{"compound": "zb Al0.75Sc0.25N with 8.33% anion substitution by As", "system": "stress-free, one quasi-random Al36Sc12N44As4 cell", "method": "PBEsol", "remark": "not checked against measurements", "lattice constant a [Å]": 4.581}
{"compound": "amorphous In-Ga-Zn oxide (In:Ga:Zn = 2:1:2)", "system": "Ga atom (with a share of the trapped electrons; neighbours O at 1.92, 1.93 and 1.94 Å; nearest metal Zn at 2.45 Å; 1.74 Å from the defect) at an O vacancy (charge 0; the missing O was bonded to 1 In, 1 Ga and 1 Zn; nearest metals Ga at 1.7 Å, Zn at 1.8 Å, Zn at 2.6 Å, In at 2.9 Å and Ga at 3.7 Å)", "method": "r²SCAN", "remark": "not checked against measurements; a learned potential made the glass; with the core hole its sign may differ", "initial-state Ga 1s binding-energy shift (relative to its element's mean in the defect-free film) [eV]": -0.17, "initial-state Ga 1s binding-energy shift (relative to the same atom without the defect) [eV]": -0.28}
{"compound": "HfSiO4 (hafnium silicate)", "space_group": "No. 141", "system": "B–N complex (B_Si–N_O), charge +3, spin 1/2, about C1 symmetry", "method": "DD-PBE0 on HSE06 geometries", "net spin on all the B atoms [electrons]": 0.00, "net spin on all the Hf atoms [electrons]": 0.03, "net spin on all the N atoms [electrons]": 0.71, "net spin on all the O atoms [electrons]": 0.26, "net spin on all the Si atoms [electrons]": 0.00}
{"compound": "amorphous Ga-Zn-O with Ga:Zn = 2:1", "system": "O atom (neighbours Ga at 1.84 Å (which has 4 O), Zn at 1.95 Å (4 O), Ga at 1.96 Å (5 O)), defect-free, quenched sample 8, 1 eV broadening, energy scale calibrated to ZnO's measured peak", "method": "r2SCAN with a full core hole", "remark": "such values missed their lab check; a learned potential made the glass", "onset of the O K-edge absorption (where the cross-section reaches 0.25 Mb) [eV]": 532.22, "centroid of the O K-edge absorption (over 528 to 548 eV) [eV]": 538.69, "peak energy of the O K-edge absorption (1st of 2 peaks) [eV]": 534.1, "peak energy of the O K-edge absorption (2nd of 2 peaks) [eV]": 538.6}